Calculated properties

With r2SCAN+rVV10, we obtain for the band of the Si-O stretch of OH bonded to Si (mixed with the motion of the slab's own bonds; the higher in wavenumber of 2 such; one mode per cell) at the reacting site before the step Al-O-H* + HfCl4 → Al-O-HfCl3* + HCl (earlier: AlMe3 monomer binds at O-H and loses Me as CH4, then H2O replaces the grafted group's Me with OH, releasing CH4 (twice)) on OH-terminated α-cristobalite SiO₂(101) with 4.9 single Si-OH groups per nm² (computational cell 1.6 nm² in area) a mean bond length ⟨r⟩ of the stretching bonds of 1.615 Å, a bond-projected interatomic force constant in Cartesian coordinates of 29.0 eV/Å² and a portion of the band attributable to the stated motion of 72 %.